{"compound": "NiPtRu₂", "space_group": "No. 8", "method": "r2SCAN meta-GGA", "density of states within about 0.2 eV of the Fermi level [states/eV per atom]": 1.065, "mean Fermi velocity [10⁵ m/s]": 3.708}
{"compound": "face-centered tetragonal indium", "system": "(001) slab, 20.2 Å thick layer", "method": "WC", "computed band gap [eV]": 0.00, "experiment": "bulk In (I4/mmm): band gap = 0 eV (a metal, no gap)"}
{"compound": "Sn₂ZnMgO₆", "space_group": "No. 146", "method": "SevenNet-0 (machine-learned potential)", "formation energy [eV/atom]": -1.84}
{"compound": "hexagonal-diamond Ge", "space_group": "P63/mmc", "system": "neutral F interstitial, 48-atom cell, from the pure elements", "method": "DFT (PBEsol)", "formation energy [eV]": -2.24}
{"compound": "SnGeS₄", "space_group": "No. 82", "system": "antimony at the germanium position, 1 out of 5", "method": "DFT (PBEsol)", "net spin moment of the cell [μB]": 1, "largest spin moment on one atom [μB]": 0.124}
{"compound": "ilmenite-type zinc metastannate", "system": "(0001) slab, 9.5 Å thick layer", "method": "DFT (PBEsol)", "electron affinity [eV]": 5.23}
{"compound": "SnTiCaSrO₆", "space_group": "No. 47", "method": "r2SCAN meta-GGA", "volume [Å³/atom]": 12.5}
{"compound": "Al₂Si₂O₇", "system": "(001) thin film, ~9 Å thick, indexed on the ordered crystal's axes, outermost Al replaced by Ga", "method": "DFT (PBEsol)", "ionization energy [eV]": 6.78}
{"compound": "In3GaSb3P", "space_group": "R3m", "method": "PET-MAD-S 1.6 (machine-learned potential)", "formation energy [eV/atom]": -0.23}
{"compound": "w-boron arsenide", "system": "selenium at the arsenic position, -2% (0001) epitaxial strain, dopant fraction 1/18", "method": "DFT (PBEsol)", "computed widest gap near the Fermi level [eV]": 0.863, "computed gap between filled and empty levels [eV]": 0.000, "experiment": "undoped BAs (zincblende, F-43m): band gap = 1.82 eV"}
{"compound": "GaInSSe", "space_group": "No. 160", "system": "nanosheet, 3-layer slab", "method": "PBE+D3(BJ)", "cleavage energy [J/m2]": 0.33}
{"compound": "PbSnBa₄O₈", "space_group": "No. 65", "method": "DFT-LDA", "highest zone-centre vibration of the computed cell [cm⁻¹]": 704.6}
{"compound": "SrCu2S2", "space_group": "I4/mmm", "system": "neutral H interstitial, 45-atom cell, from the pure elements", "method": "DFT-LDA", "remark": "doubtful: it includes the strain energy of another functional's geometry", "formation energy [eV]": 1.37}
{"compound": "B₂NP", "space_group": "No. 156", "system": "(112̄0) slab, 7.2 Å thick layer", "method": "r2SCAN meta-GGA", "ionization energy [eV]": 5.00}
{"compound": "LiAlH4", "space_group": "P-43m", "system": "(110) surface, 8.5 Å film", "method": "HSE06 hybrid DFT", "ionization energy [eV]": 7.45}
{"compound": "Ga₄TeSe₂S", "space_group": "No. 156", "system": "silicon at the gallium position (site 3 of 4), 1 out of 16", "method": "PBE+D3(BJ)", "lattice constant a [Å]": 3.816, "lattice constant c [Å]": 15.81, "mean distance from the doped site to its 4 nearest neighbours [Å]": 2.542, "change in volume per atom [%]": -0.740}
{"compound": "stishovite (silica)", "system": "(001) slab, 6.7 Å thick layer", "method": "PW91", "remark": "doubtful: it includes the strain energy of another functional's geometry", "surface energy [J/m2]": 2.69, "experiment": "SiO2 (amorphous): mean surface energy = 0.27 J/m² (surface enthalpy)"}
{"compound": "InGa3Se4", "space_group": "P3m1", "system": "neutral Se interstitial, 32-atom cell, from the pure elements", "method": "DFT-LDA", "formation energy [eV]": 0.57}
{"compound": "titanium dioxide(B)", "space_group": "No. 12", "system": "(001) slab, 19.0 Å thick layer", "method": "Buckingham (force field)", "surface energy [J/m2]": 1.04, "experiment": "TiO2 (rutile, P42/mnm): mean surface energy = 2.2 J/m² (calorimetry)"}
{"compound": "aluminum (Al)", "system": "(111) thin film, ~12 Å thick, outermost Al replaced by Sb", "method": "DFT (PBE)", "mean distance to the nearest neighbour [Å]": 2.855, "height between the outermost atoms [Å]": 10.48, "distance from a replaced site to the nearest atom of the rest of the film [Å]": 3.297}
{"compound": "Ga₄CdAs₄S", "space_group": "No. 160", "system": "(112̄0) slab, 6.0 Å thick layer", "method": "r2SCAN meta-GGA", "electron affinity [eV]": 4.57}
{"compound": "ZnCdHg2S4", "space_group": "P-42m", "method": "DFT (PBEsol)", "bulk modulus [GPa]": 65}
{"compound": "Bi2Sb2S3Te3", "system": "Ti substituting for Sb (6-fold site) in a sheet, 1 in 4", "method": "WC", "remark": "doubtful", "electron affinity [eV]": 4.87}
{"compound": "TlCsP₂S₆", "space_group": "No. 44", "system": "(100) slab, 14.2 Å thick layer", "method": "DFT (PBEsol)", "ionization energy [eV]": 5.70}
{"compound": "LiCl", "system": "(10-10) film, about 14 Å thick, with F for the outermost Cl", "method": "HSE06@PBE", "electron affinity [eV]": 1.08}
{"compound": "MoWSSe₃", "space_group": "No. 156", "system": "phosphorus at the selenium position (site 2 of 3), 1 out of 12", "method": "PBE+D3(BJ)", "computed widest gap near the Fermi level [eV]": 0.528, "computed gap between filled and empty levels [eV]": 0.000}
{"compound": "PdTiSi₂", "space_group": "No. 31", "system": "(100) slab, 7.8 Å thick layer", "method": "DFT (PBEsol)", "mean distance to the nearest neighbour [Å]": 2.494, "distance between the film's outermost nuclei [Å]": 6.081, "shortest distance between two atoms [Å]": 2.449}
{"compound": "Pt₂Hf₂S₇Se", "space_group": "No. 1", "system": "neutral interstitial hafnium, 24-atom cell, chemical potentials of the pure elements", "method": "optB88-vdW", "remark": "doubtful: it includes the strain energy of another functional's geometry", "formation energy [eV]": -2.06}
{"compound": "HgCd₃Se₄", "space_group": "No. 7", "method": "r2SCAN meta-GGA", "mean distance from Hg to its 4 nearest neighbours [Å]": 2.681}
{"compound": "α-tin monoxide", "system": "nanosheet, 4-layer slab", "method": "PBEsol+D3", "electron affinity [eV]": 3.93, "experiment": "SnO (P4/nmm): electron affinity = 3.8 eV (printed film about 4 nm thick, UPS)"}
{"compound": "GeSi₃O₈", "space_group": "No. 65", "system": "silver at the silicon position (site 1 of 2), 1 out of 6", "method": "DFT (PBEsol)", "remark": "doubtful", "net spin moment of the cell [μB]": 0.500, "largest spin moment on one atom [μB]": 0.180}
{"compound": "hexagonal GST124", "space_group": "No. 166", "system": "(101̄1) slab, 11.2 Å thick layer", "method": "PET-OMat-S (machine-learned potential)", "surface energy [J/m2]": 0.18}